crystal, symmetry, functional, electronic contribution to the dielectric constant from r2SCAN
ordered Mg0.2Hg0.8Te, I-4, r²SCAN, 11.58
Tl4GeS4, Cc, r²SCAN, 7.70
BiAl2S4 (bismuth aluminum sulfide), P4/nnc, r²SCAN, 5.72
K2PdO2, Immm, r²SCAN, 4.03
Sr-åkermanite (Sr2MgSi2O7), P-421m, r²SCAN, 2.71
NaCuZrSe3 (sodium copper zirconium selenide), Pnma, r²SCAN, 8.11
Ca2La2MgTi3O12, P1, r²SCAN, 5.11
CaYO(BO3), Pnma, r²SCAN, 3.14
ScAlN2, Pmc21, r²SCAN, 5.37
Sr2Ca2Sb2O, I4/mmm, r²SCAN, 7.37
MgCd2ZnTe4, I-4, r²SCAN, 6.82
La2ZnO4 (lanthanum zinc oxide), Pnma, r²SCAN, 3.90
Mg2GaSbN4, Pmn21, r²SCAN, 5.12
HoGaO3, Pnma, r²SCAN, 4.18
Mg2CdTeSe2, Cmc21, r²SCAN, 5.16
ordered CdGeAs1.5P0.5, C2, r²SCAN, 13.60
Sr4Nb2O9 (strontium niobium oxide), P-3c1, r²SCAN, 3.72
Si3As4, P-43m, r²SCAN, 13.39
BiGaTeO6, P312, r²SCAN, 4.66
La3BiO7 (lanthanum bismuth oxide), Cmcm, r²SCAN, 4.58
AuAlTe2 (gold aluminum telluride), Ibam, r²SCAN, 8.34
BaY2Te4 (barium yttrium telluride), Pnma, r²SCAN, 7.40
wurtzite-stannite Ag2HgGeS4, -, r²SCAN, 7.38
InNbO4 (indium niobium oxide), P2/c, r²SCAN, 4.84